Task: estimate the mBEEF result for Fe4V3 (#139) (+2% biaxial strain in the (001) plane) (remark: doubtful).
Answer: net magnetization 0.88 μ_B/atom

Task: estimate the MACE-MPA-0 (machine-learned potential) result for In2B6N5P3 (#156).
Answer: Hill shear modulus 37.16 GPa, E_Hill 105.1 GPa, elastic stiffness c11 243.7 GPa, elastic stiffness c12 209.3 GPa, elastic stiffness c13 120.1 GPa and elastic stiffness c33 470.3 GPa

Q: What does PBEsol give for TiYF6 (#225) (+1% biaxial strain in the (110) plane)?
A: The cell volume per atom is 17.7 Å^3/atom.

Q: What does HSE06 give for In6N4PAs (#156) (+2% biaxial strain in the (0001) plane)?
A: The calculated energy gap is 0.00 eV.

Task: estimate the PBEsol result for Zn5MgS3Te3 (#156) (-0.75% uniaxial strain along [11-20]).
Answer: length of lattice vector a 4.088 angstrom, c 19.97 angstrom, mass per unit volume 4.795 g/cm3, average nearest-neighbour interatomic distance 2.451 angstrom, shortest Zn–X distance (X in the first shell) 2.310 angstrom and distance from zinc to the furthest atom in its first coordination sphere 2.635 angstrom

Q: What does evGW@r²SCAN give for Rb2TeO2F4 (I4/m) (-2.25% uniaxial strain along [100])?
A: The calculated energy gap is 8.52 eV.

Q: What does PBEsol give for TiFe3Bi3SrO12 (#146) (remark: doubtful)?
A: The ΔHf is -1.73 eV per atom.

Task: estimate the SevenNet-l3i5 (machine-learned potential) result for Ta2VScO8 (#3).
Answer: lowest ω_opt(Γ) (< 0 if imaginary) 99.61 cm⁻¹

Task: estimate the r2SCAN result for IrFe2Mn3Si6 (#12) (remark: doubtful).
Answer: bulk modulus B0 268 GPa

Q: What does SevenNet-l3i5 (machine-learned potential) give for Cu3Ir2Ni (#47)?
A: The bulk modulus B0 is 185 GPa.

Q: What does MACE-MPA-0+D3(BJ) (machine-learned potential) give for Lu2CaO4 (#227)?
A: The Hill shear modulus is 48.96 GPa, the E_Hill is 129.4 GPa, the elastic stiffness c11 is 161.7 GPa, the elastic stiffness c12 is 100.5 GPa, the elastic stiffness c44 is 67.10 GPa and the Poisson's ratio (Voigt–Reuss–Hill average) is 0.322.

Q: What does r2SCAN give for Pt3Zr3Ge2Si (#189)?
A: The mass per unit volume is 11.28 g/cm3, the average nearest-neighbour interatomic distance is 2.624 angstrom, the length of lattice vector a is 6.702 angstrom, the c is 3.905 angstrom and the average distance from the Pt site to its 12 nearest neighbors is 2.872 angstrom.